{"formula": "triclinic Na7Al(CO3)2(HCO3)2F4", "sg": "P-1", "xc": "GW (G₀W₀@r2SCAN)", "calculated smallest direct band-gap energy E_g,dir [eV]": 9.20, "Z_VBM": 0.82, "spectral weight of the quasiparticle peak at the CBM": 0.89}
{"formula": "orthorhombic LiCa2TcN4", "sg": "Pmn2_1", "xc": "HSE06 hybrid DFT", "calculated smallest direct band-gap energy E_g,dir [eV]": 3.40, "calculated band gap with SOC [eV]": 3.23}
{"formula": "triclinic C4H8N10O6", "sg": "P-1", "xc": "HSE06 hybrid DFT", "calculated smallest direct band-gap energy E_g,dir [eV]": 3.24, "calculated band gap with SOC [eV]": 3.24}
{"formula": "IrP2O7", "sg": "P-1", "xc": "HSE06 hybrid DFT", "calculated smallest direct band-gap energy E_g,dir [eV]": 1.83}
{"formula": "monoclinic CsNaZnBr4", "sg": "P2_1/m", "xc": "HSE06 hybrid DFT", "calculated smallest direct band-gap energy E_g,dir [eV]": 4.95, "calculated band gap with SOC [eV]": 4.86}
{"formula": "orthorhombic SrFeN3", "sg": "Cmcm", "xc": "GW (G₀W₀@HSE06)", "calculated smallest direct band-gap energy E_g,dir [eV]": 1.87, "calculated band gap with SOC [eV]": 1.61, "Z_VBM": 0.74, "spectral weight of the quasiparticle peak at the CBM": 0.72}
{"formula": "monoclinic Cs3NaAg2As2", "sg": "Pm", "xc": "HSE06 hybrid DFT", "calculated smallest direct band-gap energy E_g,dir [eV]": 1.52, "calculated band gap with SOC [eV]": 1.42}
{"formula": "RbLiCaBr4", "sg": "P21/m", "xc": "HSE06 hybrid DFT", "calculated smallest direct band-gap energy E_g,dir [eV]": 5.37, "calculated band gap with SOC [eV]": 5.29}
{"formula": "rhombohedral Ga2SnI6", "sg": "R3", "xc": "HSE06 hybrid DFT", "calculated smallest direct band-gap energy E_g,dir [eV]": 2.63, "calculated band gap with SOC [eV]": 2.40, "calculated direct gap E_g,dir with spin-orbit coupling included [eV]": 2.49}
{"formula": "rhombohedral Ca3MgBr8", "sg": "R-3m", "xc": "HSE06 hybrid DFT", "calculated smallest direct band-gap energy E_g,dir [eV]": 5.17, "calculated band gap with SOC [eV]": 5.07}
{"formula": "monoclinic TlMnAuCl6", "sg": "C2", "xc": "HSE06 hybrid DFT", "calculated smallest direct band-gap energy E_g,dir [eV]": 1.72, "calculated band gap with SOC [eV]": 1.60}
{"formula": "monoclinic GeV2Br6", "sg": "C2/m", "xc": "HSE06 hybrid DFT", "calculated smallest direct band-gap energy E_g,dir [eV]": 3.36}
{"formula": "trirutile Ta2VO6", "xc": "HSE06 hybrid DFT", "calculated smallest direct band-gap energy E_g,dir [eV]": 1.59, "calculated band gap with SOC [eV]": 1.57}
{"formula": "KIF", "sg": "I4/mmm", "xc": "r2SCAN+rVV10", "calculated smallest direct band-gap energy E_g,dir [eV]": 1.53, "calculated band gap with SOC [eV]": 1.21}
{"formula": "fluorite ThO2", "xc": "HSE06 hybrid DFT", "calculated smallest direct band-gap energy E_g,dir [eV]": 6.21, "calculated band gap with SOC [eV]": 6.10, "calculated direct gap E_g,dir with spin-orbit coupling included [eV]": 6.18, "measured": "band gap 5.75 eV"}
{"formula": "tetragonal Al2CTe", "sg": "I-42d", "xc": "GW (G₀W₀@r2SCAN)", "calculated smallest direct band-gap energy E_g,dir [eV]": 1.72, "Z_VBM": 0.78, "spectral weight of the quasiparticle peak at the CBM": 0.80, "calculated band gap with SOC [eV]": 1.60, "calculated direct gap E_g,dir with spin-orbit coupling included [eV]": 1.60}